electron ionization of gaseous SeH(SiH3) with neutral loss of SeH to leave SiH3⁺ and 2 free electrons; CCSD(T)//ωB97X-D3(BJ) (remark: not checked against measurements); thermochemical onset at 0 K 11.28 eV
Cl⁻ production by DEA to gas-phase GeCl3(OCH2CF3) with GeCl2(OCH2CF3) as the neutral fragment; r²SCAN-D4//ωB97X-D3(BJ) (remark: not checked against measurements); thermochemical onset at 0 K 0.13 eV
gas-phase dissociative electron attachment e⁻ + Ta(NEtMe) → Ta⁻ + NEtMe; CCSD(T)//ωB97X-D3(BJ) (remark: not checked against measurements; an atom's spin-orbit lowering may be too small); thermochemical onset at 0 K 3.56 eV
gas-phase dissociative ionization e⁻ + Ni(OMe) → Ni⁺ + OCH3 + 2 e⁻; r²SCAN-D4//ωB97X-D3(BJ) (remark: not checked against measurements; the double hybrid and the other functionals disagree); thermochemical onset at 0 K 11.05 eV